Calculated properties

Si at the Σ11 (332)[1-10] STGB in bcc Mo, areal solute density 1/0.93 nm⁻²
functional: PBEsol
remark: the same calculation in r2SCAN missed its lab check
lowest segregation energy, referenced to a substitutional site in bulk Mo (negative values favour segregation): -0.51 eV

gaseous Sn(O)Me, name: methyloxotin
functional: ωB97X-D3(BJ)
ZPE correction: 0.993 eV
harmonic frequency of the softest vibrational mode: 78 cm⁻¹
highest vibrational frequency in the harmonic approximation: 3176 cm⁻¹